{"formula": "CuMo6Se6", "sg": "C2/m", "xc": "r²SCAN+rVV10", "average Bader charge of Cu [e]": 0.42, "average Bader charge of Mo [e]": 0.66, "average Bader charge of Se [e]": -0.73}